DFT results

Formula, Symmetry, Theory, Formation energy from the elements [eV/atom]
AlGa12InN14, Pmm2, r2SCAN, -0.66